Computed values

PtZrSi in F-43m, cubic, carriers: holes; a thermal average over PBEsol's bands (fitted to HSE06's, with spin-orbit coupling); hole transport effective mass m*σ from HSE06 bands: 0.834 m_e